Simulation summary

RPBE on r²SCAN geometries predicts that iridium hopping between interstitial positions in Nb2N in #162 (remark: not checked against measurements; a lower, disordered structure isn't counted) has a migration energy in the (001) plane of 0.70 eV, a migration barrier in all three dimensions of 1.66 eV and a solution energy at the highest saddle point, relative to bulk Ir of 6.44 eV.

binary-encounter-Bethe (BEB) theory on G0W0 levels//ωB97X-D3(BJ) gives gaseous EtSH (name: ethanethiol) (remark: not checked against measurements) an electron energy at the ionization cross section maximum of 68 eV.

HSE06 on r²SCAN geometries predicts that an O atom (bonded to 1 Ga and 3 Zn; 2.79 Å from the defect) at an O vacancy with one H 4.4 Å away (charge +1; as H on metal; the missing O was bonded to 2 Ga and 1 Zn; the metals nearest to the vacant site are Ga at 1.8 Å, Ga at 2.0 Å, Zn at 2.7 Å, Zn at 2.9 Å and Zn at 3.2 Å) in non-crystalline InGaZnO4 formed by cooling at 3 kelvin per picosecond (remark: such values missed their lab check; a learned potential made the glass) has a NQCC C_Q for ¹⁷O of 2.64 MHz.

r2SCAN predicts that a Sc_Hf center in polar orthorhombic HfO2 in #29 (net magnetization 2 μB (q = +1), 1 μB (q = 0)) (remark: the same atoms are lower as another defect; one charge would lose its carrier to a band; the host itself traps this carrier about as well; this method missed its lab check) has a charge-state transition level (+/0) referenced to the VBM of -0.10 eV and a donor ionization energy (+/0) of 5.03 eV.